Relaxed structures from a DFT study of the reaction CH3* + H* → CH4(g) (recombinative desorption) at two bonded surface atoms (Ga-CH3 and P-H) on otherwise clean GaAs(110)

They can include metastable forms and reference structures, such as a clean host or a free molecule. Learned potentials proposed many of the starting structures, and made any amorphous part.

A slab (As29CGa30H16P), relaxed in r2SCAN+rVV10 with the first 24 atoms held:
77
Lattice="11.9806 0 0 0 11.2954 0 0 0 25" pbc="T T F"
H 0 0.529 6.033
H 3.994 0.529 6.033
H 7.987 0.529 6.033
H 1.997 3.73 6
H 5.99 3.73 6
H 9.984 3.73 6
H 0 6.176 6.033
H 3.994 6.176 6.033
H 7.987 6.176 6.033
H 1.997 9.378 6
H 5.99 9.378 6
H 9.984 9.378 6
As 0 1.412 7.282
As 3.994 1.412 7.282
As 7.987 1.412 7.282
Ga 1.997 2.824 7.282
Ga 5.99 2.824 7.282
Ga 9.984 2.824 7.282
As 0 7.06 7.282
As 3.994 7.06 7.282
As 7.987 7.06 7.282
Ga 1.997 8.472 7.282
Ga 5.99 8.472 7.282
Ga 9.984 8.472 7.282
Ga 4.005 5.573 9.242
Ga 7.982 5.572 9.242
Ga 11.976 5.572 9.24
Ga 3.995 11.214 9.227
Ga 7.987 11.224 9.243
Ga 11.979 11.218 9.242
As 1.998 4.169 9.286
As 5.992 4.153 9.303
As 9.981 4.161 9.295
As 1.995 9.805 9.294
As 5.993 9.806 9.295
As 9.981 9.807 9.292
As 3.999 1.337 11.224
Ga 1.989 2.739 11.245
As 7.985 1.322 11.261
As 11.975 1.32 11.264
Ga 9.976 2.746 11.27
Ga 6.004 2.755 11.297
As 3.998 6.956 11.273
As 7.989 6.954 11.273
As 11.974 6.959 11.264
Ga 1.997 8.37 11.256
Ga 5.996 8.38 11.262
Ga 9.98 8.386 11.26
As 2.001 4.195 13.231
As 1.992 9.82 13.247
As 9.967 9.831 13.244
Ga 4.004 11.203 13.21
As 5.999 4.104 13.319
As 9.971 4.155 13.284
Ga 4.051 5.575 13.336
Ga 7.955 5.572 13.334
Ga 11.96 5.588 13.325
As 6.012 9.828 13.255
Ga 11.973 11.232 13.315
Ga 7.986 11.293 13.346
Ga 1.878 2.376 14.778
Ga 1.995 7.98 14.803
Ga 5.994 7.99 14.817
Ga 9.982 7.999 14.806
Ga 9.943 2.316 14.866
P 4.014 1.415 15.048
Ga 6.1 2.719 15.367
As 7.97 1.117 15.502
As 11.967 1.12 15.503
As 3.992 6.812 15.481
As 7.992 6.81 15.479
As 11.977 6.804 15.475
H 3.832 0.529 16.141
H 4.937 4.287 17.042
C 5.853 3.695 17.057
H 6.698 4.363 17.229
H 5.802 2.975 17.876

A slab (As29Ga30H12P), relaxed in r2SCAN+rVV10 with the first 24 atoms held:
72
Lattice="11.9806 0 0 0 11.2954 0 0 0 25" pbc="T T F"
H 0 0.529 6.033
H 3.994 0.529 6.033
H 7.987 0.529 6.033
H 1.997 3.73 6
H 5.99 3.73 6
H 9.984 3.73 6
H 0 6.176 6.033
H 3.994 6.176 6.033
H 7.987 6.176 6.033
H 1.997 9.378 6
H 5.99 9.378 6
H 9.984 9.378 6
As 0 1.412 7.282
As 3.994 1.412 7.282
As 7.987 1.412 7.282
Ga 1.997 2.824 7.282
Ga 5.99 2.824 7.282
Ga 9.984 2.824 7.282
As 0 7.06 7.282
As 3.994 7.06 7.282
As 7.987 7.06 7.282
Ga 1.997 8.472 7.282
Ga 5.99 8.472 7.282
Ga 9.984 8.472 7.282
Ga 0 5.575 9.244
Ga 3.994 5.573 9.241
Ga 7.987 5.575 9.244
Ga -0.001 11.221 9.242
Ga 3.994 11.22 9.239
Ga 7.988 11.221 9.242
As 1.996 4.162 9.292
As 5.991 4.162 9.291
As 9.984 4.162 9.293
As 1.996 9.809 9.291
As 5.991 9.809 9.292
As 9.984 9.807 9.293
As 0.001 1.316 11.266
As 3.994 1.313 11.262
As 7.986 1.316 11.267
Ga 1.999 2.739 11.259
Ga 5.988 2.739 11.259
Ga 9.984 2.738 11.261
As 0.002 6.962 11.271
As 3.994 6.966 11.264
As 7.985 6.962 11.271
Ga 1.998 8.388 11.261
Ga 5.989 8.388 11.261
Ga 9.984 8.384 11.262
As 2.002 4.171 13.256
As 5.986 4.171 13.256
As 9.984 4.169 13.258
Ga 0.001 5.589 13.336
Ga 3.994 5.597 13.327
Ga 7.986 5.589 13.337
As 2 9.821 13.257
As 5.988 9.821 13.257
As 9.984 9.82 13.255
Ga 0.002 11.238 13.329
Ga 3.994 11.246 13.335
Ga 7.986 11.238 13.329
Ga 2.034 2.317 14.797
Ga 5.953 2.316 14.797
Ga 9.984 2.337 14.828
Ga 1.997 7.989 14.824
Ga 5.99 7.989 14.824
Ga 9.984 7.987 14.823
P 3.994 1.186 15.355
As 0.019 1.151 15.483
As 7.968 1.151 15.483
As 0 6.799 15.49
As 3.994 6.797 15.486
As 7.987 6.799 15.49
